Simulation summary

When skutterudite RhAs3 is calculated with r2SCAN+rVV10, the energy of formation is -0.50 eV/atom.